Calculated properties

Formula & System & Theory & Remark & Result \\
\hline
clean (100)-oriented TiN surface & reaction Ru(tmm)(CO)3 → Ru(tmm)(CO)2* + CO* (Ru(tmm)(CO)3 = tricarbonyl(trimethylenemethane)ruthenium) at a full inhibitor layer of imidazole (bound by imidazole → C3H3N2* + ½ H2; 3.9 per nm²), less one molecule per cell,, A = 1.78 nm² per cell & r2SCAN+rVV10 & not checked against measurements; from a constrained structure, not a true saddle; the inhibitors move aside, over an unknown barrier; the top may be a constrained point on the way into the layer & transition-state energy relative to the separated reactants -0.31 eV; shift of the transition-state energy by the inhibitor, inhibited less uninhibited surface, each at its best site 0.46 eV \\
a-HfO2 surface covered with fluorine at 6.7 atoms/nm² & reaction Ru(tmm)(CO)3 → Ru(tmm)(CO)2* + CO (Ru(tmm)(CO)3 = tricarbonyl(trimethylenemethane)ruthenium), A = 1.19 nm² per cell & ωB97M-V//r2SCAN+rVV10 & not checked against measurements; one patch of a glass that a learned potential made; the slab has a lower form & reaction energy to the adsorbed products, relative to the separated reactants 0.50 eV; ΔE, separated reactants → separated products 0.66 eV; product desorption energy 0.16 eV \\